Computed values

r2SCAN+rVV10 gives Ba$_{2}$Mg$_{2}$P$_{3}$ (C2/m, no. 12) an average Bader charge of Ba of 1.32 e, an average Bader charge of Mg of 1.59 e and an average Bader charge of P of -1.94 e.
HSE06 predicts that Tb2OSeF2 (P63/m) (remark: 4f levels left out) has a computed bandgap energy of 3.83 eV.
r²SCAN gives Ba3PtIn2 (C2/c) a d$_{NN}$(Pt–In) of 2.77 Å and a d$_{NN}$(Ba–Pt) of 3.20 Å.
r²SCAN predicts that Ca$_{3}$Ni$_{4}$Si$_{4}$N$_{3}$ (I4/mmm, no. 139) has a DOS at the Fermi level of 0.26 per eV per atom.
r²SCAN gives MgPd$_{3}$Sn$_{3}$ (R$\bar{3}$, no. 148) an average Bader charge of Mg of 1.59 e, an average Bader charge of Pd of -0.93 e and an average Bader charge of Sn of 0.40 e.
r2SCAN+rVV10 predicts that RbKSn2Sb2 (P3m1) has an E_above_hull of 0.0 meV atom⁻¹, an E$_{coh}$ of 2.81 eV/atom, a density of 4.52 g/cc and a spin-orbit-corrected formation energy per atom of -0.429 eV/atom.
r²SCAN gives Ba$_{3}$ScTa$_{2}$O$_{9}$ (P$\bar{3}$m1, no. 164) a formation energy from the elements of -3.38 eV/atom.
r²SCAN gives CaRh$_{4}$As$_{2}$ (P4$_{2}$/mnm, no. 136) a resistivity × MFP, worst axis of 25.7 ×10⁻¹⁶ Ω m².
r²SCAN predicts that Y$_{2}$Pd$_{3}$Cu$_{2}$ (C2/m, no. 12) has an ε$_{1}$ at 633 nm of -4.8 and an imaginary part of the dielectric function at 633 nm of 13.
r2SCAN+SOC gives Rb$_{2}$ScSi$_{4}$O$_{10}$F (I4/m, no. 87) a VB spin splitting of 0.00 meV, a spin-splitting parameter α of the valence band of 0.00 eV Å, a conduction-band spin splitting of 0.00 meV and a conduction band spin splitting parameter α$_{c}$ of 0.00 eV Å.
r²SCAN gives Pd$_{20}$Sb$_{7}$ (R$\bar{3}$, no. 148) a DOS at the Fermi level of 0.34 per eV per atom.
r2SCAN+rVV10 predicts that BaPtAuSb$_{2}$ (P2$_{1}$/m, no. 11) has a d$_{NN}$(Pt–Sb) of 2.70 Å, a d$_{NN}$(Au–Sb) of 2.75 Å and a d$_{NN}$(Ba–Pt) of 3.28 Å.